Calculated properties

| Crystal | Case | Theory | Remark | Impurity segregation energy at the most favourable site with respect to a substitutional lattice site in bulk CoSi₂ (negative = exothermic) [eV] |
|---|---|---|---|---|
| W substituting for Co at the Σ11 (113)[1-10] symmetric tilt grain boundary in fluorite CoSi2 | one solute atom per 0.94 nm² | r2SCAN | not checked against measurements | -1.88 |